Computed values

At the HSE level, CsRbH2S2 [Pm] (+1.5% biaxial strain in the (100) plane) shows an a-axis length of 4.715 Å, a lattice parameter b of 5.383 Å, a c-axis lattice parameter of 7.270 Å, a mass per unit volume of 2.607 g/cm³, an average nearest-neighbor distance ⟨dNN⟩ of 1.970 Å and a shortest center-to-vertex distance in the H coordination polyhedron of 1.343 Å.